cubic SrTiO3 in Pm-3m, As on O's site; r2SCAN with HSE06 band edges (remark: a further charge may be stable; this method missed its lab check); highest stable charge: 7 e